Calculated properties

Formula  Space group  Case  Theory  Remark  Result
Cs2NaInF6  Fm-3m  holes  r²SCAN+SOC  The holes are so heavy that they may hop rather than move in bands, which the calculation assumes  300 K Seebeck coefficient when doped to 1e+18 carriers per cubic centimeter 832 μV K⁻¹; 300 K Seebeck coefficient when doped to 1e+19 carriers per cubic centimeter 634 μV K⁻¹; 300 K Seebeck coefficient when doped to 1e+20 carriers per cubic centimeter 435 μV K⁻¹; 300 K Seebeck coefficient when doped to 1e+21 carriers per cubic centimeter 238 μV K⁻¹
copper gallium disulfide (CuGaS2)  Pmn21  -  r²SCAN+SOC  The undoped crystal's own electrons and holes change the coefficient by 10 μV/K or more up to 10¹⁹ per cm³ at 300 K, up to 10²⁰ at 600 K and up to 10²⁰ at 900 K, and the second set's often at heavier doping and lower temperature too. Those values, of which some even have their sign reversed, hang on the gap, and on giving electrons and holes the same relaxation time. r2SCAN can close a real gap. HSE06 gives these bands a gap of 0.73 eV  intrinsic σ/τ along the a axis at 300 K 1.2 ×10¹⁸ per Ω m s; intrinsic σ/τ along the a axis at 600 K 3.2 ×10¹⁸ per Ω m s; intrinsic σ/τ along the a axis at 900 K 5.8 ×10¹⁸ per Ω m s; undoped conductivity σ along lattice vector b divided by scattering time τ at 300 K 0.44 ×10¹⁸ per Ω m s; undoped conductivity σ along lattice vector b divided by scattering time τ at 600 K 1.2 ×10¹⁸ per Ω m s; undoped conductivity σ along lattice vector b divided by scattering time τ at 900 K 2.1 ×10¹⁸ per Ω m s
InGaAlSb3  Imm2  -  r²SCAN and r²SCAN+rVV10  -  maximum polar LO phonon wavenumber 329 cm⁻¹
Ca3Al2P4  C2/c  -  r2SCAN meta-GGA  -  average ħω_LO 35 meV